Calculated properties

trigonal InNiPdSn [P3m1]
functional: revPBE
formation energy per atom: 0.06 eV atom⁻¹

TiO2 [P3221]
functional: SevenNet-l3i5 (machine-learned potential)
formation energy per atom: -3.01 eV atom⁻¹
observed: TiO2 (rutile, P42/mnm): formation enthalpy = -944 kJ/mol (298.15 K)

orthorhombic Ga5P2As2Sb [Imm2]
functional: SevenNet-l3i5+D3(BJ) (machine-learned potential)
formation energy per atom: -0.28 eV atom⁻¹

tetragonal TiNiCuGa [P4mm]
functional: GGA-PBE
formation energy per atom: -0.27 eV atom⁻¹

monoclinic Cs4TlF5 [C2/m]
functional: GGA-PBEsol
formation energy per atom: -2.72 eV atom⁻¹

tetragonal CaMgNb2P4 [P4/mmm]
functional: MACE-MPA-0 (machine-learned potential)
formation energy per atom: -0.58 eV atom⁻¹

cubic PtTe [Fm-3m]
functional: PET-OMAD-S (machine-learned potential)
remark: doubtful: it includes the strain energy of another functional's geometry
formation energy per atom: -0.12 eV atom⁻¹

hexagonal LiHgSn [P63/mmc]
functional: GGA-PBEsol
formation energy per atom: -0.23 eV atom⁻¹

monoclinic GeSn2N4 [P21/m]
functional: GGA-PBE
formation energy per atom: 0.26 eV atom⁻¹

monoclinic Ti3NbNi2Al6 [P2/m]
functional: PET-OMat-S (machine-learned potential)
formation energy per atom: -0.45 eV atom⁻¹

trigonal PbAl2GeO6 [P-3m1]
functional: PBE+D3(BJ)
formation energy per atom: -1.94 eV atom⁻¹

tetragonal BaLaAlO4 [I4mm]
functional: GGA-PBE
formation energy per atom: -3.00 eV atom⁻¹